When the (H_i–Vac_Ga) defect complex in InGaZnO4 in P2/m (Ga and Zn ordered in rows, charge -1, spin 1/2, about C1 symmetry, nucleus: Zn with 4 O at 1.96 to 2.00 Å, 2.0 Å from the atom with the most spin) is calculated with hybrid DFT (HSE06) (remark: this charge is never the stable one; the isotropic part lacks core polarization), the smallest-magnitude principal value of the ⁶⁷Zn hyperfine tensor is -14.2 MHz, the ⁶⁷Zn principal hyperfine coupling constant (intermediate in magnitude) is -14.9 MHz and the zinc-67 hyperfine interaction along the principal axis of strongest coupling is -18.3 MHz.

We ran hybrid DFT (HSE06) on C on O's site in wurtzite ZnO in P63mc (charge 0, spin 1, about C1 symmetry, nucleus: Zn with 3 O at 1.96 to 2.01 Å and 1 C at 2.01 Å, 2.01 Å from the atom with the most spin) (remark: the isotropic part lacks core polarization) and found that its smallest-magnitude principal value of the ⁶⁷Zn hyperfine tensor is 17.2 MHz, its ⁶⁷Zn principal hyperfine coupling constant (intermediate in magnitude) is 18.8 MHz and its zinc-67 hyperfine interaction along the principal axis of strongest coupling is 32.7 MHz.